Compound	Symmetry	Case	Theory	Remark	Result
CsTlK$_2$I$_4$	P2/m, no. 10	-	DFT-HSE06	-	computed band-gap energy 4.25 eV
Al2Ga2P2AsSb	Pmm2	-	DFT (LDA)	without LO-TO splitting	maximum zone-center phonon frequency (no LO-TO splitting) 418 cm-1
2H-barium nickel trioxide	-	(10-10) in-plane biaxial strain of -1.5%	optB86b-vdW	-	ΔE vs. the undeformed cell 4.691 meV atom⁻¹; average in-plane stress (σ$_{xx}$ + σ$_{yy}$)/2 (tensile > 0) -3.518 GPa
ordered AuIn$_{0.5}$Ga$_{0.5}$O$_2$	Pmma, no. 51	-	PET-OMat-S (machine-learned potential)	-	K$_0$ 127 GPa